| Compound | Symmetry | Functional | Result |
|---|---|---|---|
| trigonal CaAu12Pb3Bi2(0001) surface | #156 | r2SCAN meta-GGA | surface energy 0.59 J/m² |
| Ce2Os | I4/mmm | DFT (PBE) | theoretical density 12.14 g/cc; E_hull (compound itself excluded from the hull) 56 meV per atom; energy of cohesion 5.84 eV/atom; DOS at E_F 1.56 per eV per atom |